First-principles data

RbIn5S8 (C2/m, no. 12), Mn_{In} defect, Wyckoff 4i, x = 0.15, y = 0, z = 0.42, growth conditions giving the defect its lowest formation energy
functional: r2SCAN with HSE06 band edges
formation energy with the Fermi level at midgap: 0.57 eV

double perovskite strontium magnesium molybdenum oxide (I4/m, no. 87), Sr_{Mg} defect, Δμ at the growth limit of lowest defect ΔH_f
functional: r2SCAN with HSE06 band edges
formation energy with the Fermi level at midgap: 2.12 eV